DFT results

formula; space group; system; theory; remark; substitution energy [eV]
Si2N2O (disilicon dinitride oxide); #36; chlorine substituting for oxygen (ClO), 1/6 substitution; LDA; doubtful: it includes the strain energy of another functional's geometry; 6.51
Zn2Cd3S4Te; #8; manganese substituting for zinc (MnZn) (next to 1 S and 3 Te), 1/6 substitution; PBE; doubtful: it includes the strain energy of another functional's geometry; 0.47
Ti3HfC2N2; #6; zirconium substituting for titanium (ZrTi) (site 3 of 3), 1/12 substitution; r2SCAN; -; 0.39
Mo2SeTe3; P3m1; As substituting for Se, 1 in 4; PBE+D3(BJ); -; 1.07
zinc-blende AlP; F-43m; Te substituting for P, 1 in 16; PBE; -; 1.52
CuNi7; Fm-3m; Al substituting for Ni (next to 12 Ni), 1 in 28; PBEsol; -; -1.56
ordered Zr0.5Ti0.5Si; #26; indium substituting for silicon (InSi) (next to 2 Si, 3 Ti and 4 Zr), 1/16 substitution; r2SCAN; -; 2.08
HfZrTi2N4; I-4m2; Mo substituting for Ti (site 1 of 2), 1 in 8; PET-OMat-S (machine-learned potential); -; 2.80
AlGaIn2As2P2; #1; tin substituting for indium (SnIn) (site 1 of 4), 1/8 substitution; PET-MAD-S 1.6+D3(BJ) (machine-learned potential); -; 0.58
SiZrO4; #119; tantalum substituting for zirconium (TaZr), -3.6% biaxial strain in the (001) plane (indexed on the ordered cell), 1 in 5; MACE-MPA-0 (machine-learned potential); -; 0.95
Zn3AgTiP4; #215; tellurium substituting for phosphorus (TeP), 1/16 substitution; PBE; -; -0.83
NaZnSb; P4/nmm; Ga substituting for Zn, 1 in 8; PET-OMat-S (machine-learned potential); -; 0.16
ZnCdMgO3; #1; bromine substituting for oxygen (BrO) (next to 1 Cd and 3 Mg), 1/12 substitution; MACE-MPA-0+D3(BJ) (machine-learned potential); -; 2.54
Al5InN6; #156; silicon substituting for aluminum (SiAl) (site 3 of 5), 1/20 substitution; PBEsol; doubtful; 1.66
Mo6TlSe8; R-3; S substituting for Se (3-fold site), 1 in 16; PBEsol; -; -0.50
HfNbO4; P-4m2; Sb substituting for Nb, 1 in 4; PBEsol; doubtful; 1.75
Ge2Sb2Te5 (GST-225); #8; bismuth substituting for antimony (BiSb) (site 1 of 2), 1/8 substitution; PBEsol; doubtful: it includes the strain energy of another functional's geometry; -0.15
LiBC (lithium borocarbide); #194; magnesium substituting for lithium (MgLi), 1/18 substitution; PBE; -; 1.22
SnTiBa2O6; #38; zirconium substituting for titanium (ZrTi), 1/4 substitution; PBEsol; doubtful; -0.97
PtSTe; #164; chlorine substituting for tellurium (ClTe), 1/8 substitution; PBE+D3(BJ); doubtful: it relaxed to a cell whose proportions differ from the given one's by over 8%; 0.07
δ3-molybdenum mononitride; -; tungsten substituting for molybdenum (WMo) (site 1 of 2), 1/16 substitution; PET-OMat-S (machine-learned potential); -; 0.30
MoW2Nb2S10; -; selenium substituting for sulfur (SeS) (site 4 of 5) in a sheet, 1/20 substitution; MACE-MPA-0 (machine-learned potential); -; 0.32
BP (boron phosphide); #160; carbon substituting for phosphorus (CP), 1/25 substitution; LDA; doubtful: it includes the strain energy of another functional's geometry; 1.12
CaZn2Sb2; P-3m1; Sn substituting for Sb, 1 in 12; PBEsol; -; 0.66